amorphous Al2O3 surface with an OH density of 7.2 nm⁻², reaction O-H* + MoCl5 → O-MoCl4* + HCl at a full inhibitor layer of HCOOH (bound by HCOOH + OH* → CHO2* + H2O; 4.5 per nm²), surface cell area 1.11 nm², p = 10 Pa
functional: transition-state theory on r²SCAN+rVV10
remark: not checked against measurements; an unconfirmed saddle; one patch of a glass that a learned potential made; other bonds change too; the slab has a lower form; with estimated vibrations
log10 of the net turnover frequency in s⁻¹ at 250 °C, neglecting competing reactions: -9.2
log10 of the net turnover frequency in s⁻¹ at 400 °C, neglecting competing reactions: -7.5
log10 of the net turnover frequency in s⁻¹ at 550 °C, neglecting competing reactions: -6.3